DFT results

KSeO2H (space group P21/m) by DFT-PBEsol (remark: doubtful) → direction-averaged hole mass m_h (harmonic mean) 2.331 m_e
VPtSi (space group #194) by DFT-PBEsol → density of states N(E) averaged over approximately E_F ± 0.2 eV 0.945 states/eV per atom, DOS spin polarization near E_F 8.04 %, largest atomic spin magnetic moment 0.348 μB